Calculated properties

InCuZnMgS₄ (I4̄) | LDA | CBM effective mass 0.15 m_e
Al₂Pt₂LaSc (P3̄m1), at 8 GPa | HISS | average DOS within approximately ±0.2 eV of the Fermi level 0.411 states/eV per atom
orthorhombic lanthanum gallate, (001) biaxial strain, ε = -0.75% | MS-PBEl | calculated minimum direct energy gap 4.080 eV [lab value: unstrained LaGaO3 (orthorhombic perovskite, Pnma): band gap 4.4 eV]
NbTiHfN₃ (I4mm), at 3 GPa | r2SCAN (remark: without LO-TO splitting) | highest-frequency Γ mode without LO–TO splitting 664 1/cm